Calculated properties

Compound; Symmetry; Case; Functional; Thermopower at 600 K for a doping level of 1e+18 cm⁻³ [μV K⁻¹]; Thermopower at 600 K for a doping level of 1e+19 cm⁻³ [μV K⁻¹]; Thermopower at 600 K for a doping level of 1e+20 cm⁻³ [μV K⁻¹]; Thermopower at 600 K for a doping level of 1e+21 cm⁻³ [μV K⁻¹]
C6H12MgO14P2; P-1; negative charge carriers (e⁻); r2SCAN + spin-orbit coupling; -722; -523; -324; -120